Computed values

hexagonal I1 In1 Sb1 Sc1 in #187 by PET-OMat-S (machine-learned potential) (remark: doubtful: it includes the strain energy of another functional's geometry) => formation energy -0.43 eV per atom
tetragonal Se8 Ti3 Zr1 in #115 by rev-vdW-DF2 => density of states within about 0.4 eV of the Fermi level 0.430 states/eV per atom